clean (0001) surface of ruthenium, reaction Ta(NtBu)(NMe2)3 → Ta(NtBu)(NMe2)2* + NMe2* (Ta(NtBu)(NMe2)3 = (tert-butylimido)tris(dimethylamido)tantalum) at a full inhibitor layer of (dimethylamino)trimethylsilane (bound by SiMe3(NMe2) → SiC5H14N* + ½ H2; 1.9 per nm²), 1.57 nm² cell, gas at 10 Pa by transition-state theory on optB88-vdW//r²SCAN+rVV10 (remark: not checked against measurements; from a constrained structure, not a true saddle; the inhibitors move aside, over an unknown barrier; the product can fall back, so it assumes a further step that takes 1 s; with estimated vibrations) → log10(net TOF / s⁻¹) at 150 °C, without competing reactions -31.8, log10(net TOF / s⁻¹) at 250 °C, without competing reactions -29.3, log10(net TOF / s⁻¹) at 350 °C, without competing reactions -27.6
methylated amorphous SiO2 (a model of SiOCH), with 2.8 Si-CH3 and 1.4 OH per nm², carrying the product of O-H* + Ru(dmbd)(CO)3 → O-Ru(CO)3(dmbd·H)*, reaction Ru(CO)3(dmbd·H)* + H2 → RuH(CO)3(dmbd·H)* + H* (with that H on an atom that held the fragment), 1.45 nm² cell, gas at 10 Pa by transition-state theory on optB88-vdW//r²SCAN+rVV10 (remark: not checked against measurements; one patch of a glass that a learned potential made; the product can fall back, so it assumes a further step that takes 1 s; the slab may have a lower form; with estimated vibrations) → log10(net TOF / s⁻¹) at 150 °C, without competing reactions -16.8, log10(net TOF / s⁻¹) at 250 °C, without competing reactions -15.5, log10(net TOF / s⁻¹) at 350 °C, without competing reactions -14.7, log10(net TOF / s⁻¹) at 450 °C, without competing reactions -14.1
amorphous Al2O3 surface with an OH density of 7.2 nm⁻², reaction OH* + Hhfac → hfac* + H2O (Hhfac = hexafluoroacetylacetone (enol)), 1.11 nm² cell, gas at 10 Pa by transition-state theory on ωB97M-V//r²SCAN+rVV10 (remark: r2SCAN+rVV10 missed its lab check on sticking probabilities; no saddle was found; one patch of a glass that a learned potential made; the slab has a lower form; with estimated vibrations) → log10(net TOF / s⁻¹) at 150 °C, without competing reactions 3.1, log10(net TOF / s⁻¹) at 250 °C, without competing reactions 2.8, log10(net TOF / s⁻¹) at 350 °C, without competing reactions 2.6, log10(net TOF / s⁻¹) at 450 °C, without competing reactions 2.4
a-Si3N4 with 4.3 NH2/nm² and 4.3 NH/nm², reaction [C4H7O2]* + Ru(EtCp)2 → EtCp* + [C4H7O2]Ru(EtCp) (Ru(EtCp)2 = bis(ethylcyclopentadienyl)ruthenium) at a full inhibitor layer of butanoic acid (bound by nPrCOOH + NH2* → C4H7O2* + NH3; 4.3 per nm²), 1.16 nm² cell, gas at 10 Pa by transition-state theory on ωB97M-V//r²SCAN+rVV10 (remark: not checked against measurements; from a constrained structure, not a true saddle; its edge-sharing tetrahedra may be unusually reactive; one patch of a glass that a learned potential made; the final products' energy is unknown; the slab has a lower form; with estimated vibrations) → log10(net TOF / s⁻¹) at 150 °C, without competing reactions -89.6, log10(net TOF / s⁻¹) at 250 °C, without competing reactions -72.8, log10(net TOF / s⁻¹) at 350 °C, without competing reactions -61.3
clean (110) surface of tungsten, reaction HfCp(NMe2)3 → C11H22HfN3* + H* (by C-H scission; HfCp(NMe2)3 = (cyclopentadienyl)tris(dimethylamido)hafnium) at a full inhibitor layer of benzenethiol (bound by PhSH → C6H5* + S* + ½ H2; 2.0 per nm²), 1.48 nm² cell, gas at 10 Pa by transition-state theory on r²SCAN+rVV10 (remark: not checked against measurements; a product has no bond to the surface, and might desorb; assumes that the H is carried off; with estimated vibrations) → log10(net TOF / s⁻¹) at 150 °C, without competing reactions -1.2, log10(net TOF / s⁻¹) at 250 °C, without competing reactions -2.3, log10(net TOF / s⁻¹) at 350 °C, without competing reactions -3.1
bare (100) face of TiN, reaction [C4H10O3Si]H* + Ru(EtCp)2 → [C4H10O3Si]Ru(EtCp)* + EtCpH (Ru(EtCp)2 = bis(ethylcyclopentadienyl)ruthenium) at a full inhibitor layer of butyltrihydroxysilane (bound by Si(nBu)(OH)3 → SiC4H11O3* + ½ H2; 5.6 per nm²), 1.78 nm² cell, gas at 10 Pa by transition-state theory on r²SCAN+rVV10 (remark: not checked against measurements; from a constrained structure, not a true saddle; its electronic state is in doubt; the final products' energy is unknown; with estimated vibrations) → log10(net TOF / s⁻¹) at 150 °C, without competing reactions -98.6, log10(net TOF / s⁻¹) at 250 °C, without competing reactions -79.9, log10(net TOF / s⁻¹) at 350 °C, without competing reactions -67.2
clean (111) surface of copper, reaction SiMe3(NEt2) → C7H18NSi* + H* (by C-H scission; SiMe3(NEt2) = (diethylamino)trimethylsilane), 0.88 nm² cell, gas at 10 Pa by transition-state theory on rev-vdW-DF2//r²SCAN+rVV10 (remark: this method missed its lab check on sticking probabilities; assumes that the H is carried off) → log10(net TOF / s⁻¹) at 150 °C, without competing reactions 0.4, log10(net TOF / s⁻¹) at 250 °C, without competing reactions 0.2, log10(net TOF / s⁻¹) at 350 °C, without competing reactions 0.0, log10(net TOF / s⁻¹) at 450 °C, without competing reactions -0.1
adsorbate-free amorphous HfO2, reaction [C2H6N]* + HfCl4 → Cl* + [C2H6N]HfCl3* at a full inhibitor layer of (dimethylamino)trimethylsilane (bound by SiMe3(NMe2) → SiC3H9* + C2H6N*; 0.8 per nm²), 1.19 nm² cell, gas at 10 Pa by transition-state theory on rev-vdW-DF2//r²SCAN+rVV10 (remark: not checked against measurements; a higher saddle may lie on the way; an upper limit; in the adsorbed product the ligand only bridges to the surface; one patch of a glass that a learned potential made; other bonds change too; with estimated vibrations) → log10(net TOF / s⁻¹) at 150 °C, without competing reactions 4.2, log10(net TOF / s⁻¹) at 250 °C, without competing reactions 4.1, log10(net TOF / s⁻¹) at 350 °C, without competing reactions 4.1